First-principles data

LaBiO4 (P21/c), at 600 K / r²SCAN / lattice thermal conductivity: 2.1 W/(m K) / isotopically pure lattice thermal conductivity: 2.1 W/(m K) / lattice thermal conductivity in 100 nm grains: 1.8 W/(m K) / lattice thermal diffusivity: 0.81 mm²/s / isochoric heat capacity: 2.63 MJ/(m³ K) / heat capacity weighted anharmonic linewidth percent of frequency: 5.0
EuCO3 (Pnma), at 300 K / r²SCAN / lattice thermal conductivity (a): 2.5 W/(m K) / lattice thermal conductivity (b): 2.9 W/(m K) / lattice thermal conductivity (c): 2.7 W/(m K)